DFT results

compound  case  functional  remark  quadrupole coupling C_Q of ¹⁷O [MHz]  field-gradient asymmetry η
InGaZnO4 in a low-density amorphous state at 5.24 g/cm³  O atom (bonded to 2 Ga and 1 Zn at 1.83 to 1.96 Å), sample 2, generated by quenching, no defect introduced  DFT-r2SCAN  such values missed their lab check; a learned potential made the glass  -4.45  0.86